Calculated properties

[B(C2H4NO2)(OH)3]- in aqueous media, tetrahedral, singlet, ligand bound by 1 amine N; ligand, in any protonation state: glycinate; ωB97M-V/SMD//B3LYP-D4 with no outer waters; IAO charge on B: 0.89 e; intrinsic atomic orbital charge on the glycinate ligand: -0.56 e; IAO charge per coordinated OH group (avg.): -0.44 e; IAO partial charge of the most positively charged hydrogen atom: 0.393 e